Task: estimate the DFT (r2SCAN) result for the Mössbauer hyperfine parameters of 155Gd in orthorhombic Gd2MnO7Sb (space group Imma, no. 74).
Answer: mean isomer shift against a source in SmPd3 0.56 mm/s

Task: estimate the DFT (r2SCAN) result for the Mössbauer hyperfine parameters of 155Gd in triclinic AuGd3O6 (space group P-1, no. 2).
Answer: mean isomer shift against a source in SmPd3 0.52 mm/s

Q: What does DFT (r2SCAN) give for the Mössbauer hyperfine parameters of 155Gd in cubic Gd4InIr (space group F-43m, no. 216)?
A: The mean isomer shift against a source in SmPd3 is 0.14 mm/s.

Task: estimate the DFT (r2SCAN) result for the Mössbauer hyperfine parameters of 155Gd in orthorhombic Gd4Si5Zn3 (space group Pmm2, no. 25).
Answer: mean isomer shift against a source in SmPd3 0.60 mm/s

Q: What does DFT (r2SCAN) give for the Mössbauer hyperfine parameters of 155Gd in monoclinic Gd3Ni2 (space group C2/m, no. 12)?
A: The mean isomer shift against a source in SmPd3 is 0.06 mm/s.

Q: What does DFT (r2SCAN) give for the Mössbauer hyperfine parameters of 155Gd in tetragonal Ba5Co4Gd8O21 (space group I4/m, no. 87)?
A: The mean isomer shift against a source in SmPd3 is 0.51 mm/s.

Task: estimate the DFT (r2SCAN) result for the Mössbauer hyperfine parameters of 155Gd in orthorhombic Gd3Pt (space group Pnma, no. 62).
Answer: mean isomer shift against a source in SmPd3 0.09 mm/s

Task: estimate the DFT (r2SCAN) result for the Mössbauer hyperfine parameters of 155Gd in orthorhombic Gd4GeO8 (space group Pnma, no. 62).
Answer: mean isomer shift against a source in SmPd3 0.51 mm/s

Task: estimate the DFT (r2SCAN) result for the 155Gd Mössbauer spectrum of Gd5Si4 (space group Pnma).
Answer: mean isomer shift against a source in SmPd3 0.42 mm/s

Task: estimate the DFT (r2SCAN) result for the Mössbauer hyperfine parameters of 155Gd in tetragonal Gd5Mg3 (space group P4/mmm, no. 123).
Answer: mean isomer shift against a source in SmPd3 0.19 mm/s

Q: What does DFT (r2SCAN) give for the Mössbauer hyperfine parameters of 155Gd in monoclinic As2Gd5IO10 (space group C2/m, no. 12)?
A: The mean isomer shift against a source in SmPd3 is 0.54 mm/s.

Task: estimate the DFT (r2SCAN) result for the Mössbauer hyperfine parameters of 155Gd in monoclinic Gd5O12Pd2 (space group C2/m, no. 12).
Answer: mean isomer shift against a source in SmPd3 0.49 mm/s

Q: What does DFT (r2SCAN) give for the Mössbauer hyperfine parameters of 155Gd in monoclinic Br3Gd5O10Te2 (space group C2/m, no. 12)?
A: The mean isomer shift against a source in SmPd3 is 0.54 mm/s.

Q: What does DFT (r2SCAN) give for the Mössbauer hyperfine parameters of 155Gd in orthorhombic Gd4Mo4O11 (space group Pbam, no. 55)?
A: The mean isomer shift against a source in SmPd3 is 0.54 mm/s.